First-principles data

RhAuIn4 in P4/mmm by DFT-r2SCAN → formation enthalpy -0.37 eV atom⁻¹